Computed values

Ru(hfac)2(CO)2/N2H4 thermal ALD of Ru on Ru(0001), doses: 10 Pa for 2 s then 100 Pa for 10 s, with 5 s purges, hfac: hexafluoroacetylacetonate by a mean-field microkinetic model on RPBE//rev-vdW-DF2 (worse than guessing on published processes) (remark: this model missed its lab check; the model has no sink for the precursor's carbon, so any that stays limits growth; no growth of Ru; that may be false, as this functional puts deposition too far uphill) -> net number of Ru atoms deposited per unit area per cycle at 100 °C 0.00 atoms/nm², net number of Ru atoms deposited per unit area per cycle at 200 °C 0.00 atoms/nm², net number of Ru atoms deposited per unit area per cycle at 300 °C 0.00 atoms/nm², net number of Ru atoms deposited per unit area per cycle at 400 °C 0.00 atoms/nm²